HSE06 hybrid DFT run on V_O–2H cluster near the SiO2/4H-SiC(11-20) heterointerface, at a depth of 0.6 Å in amorphous SiO2 from interface 1 (remark: one site in one model; one charge is only metastable; this method missed its lab check) finished: -1/-2 CTL referenced to the 4H-SiC VBM = 3.38 eV